First-principles data

Si, doped with 10^18 cm⁻³ B, grown at 1100 °C by VASP (PBEsol) -> log10 of the hole concentration in cm⁻³ 17.96, acceptor level above the valence band maximum 0.0263 eV, supersaturation (μ − μ_sat) -0.718 eV
Ba2Cl6Zn [P21/c, no. 14] by r2SCAN+rVV10 -> mean atomic volume 25.7 A^3/atom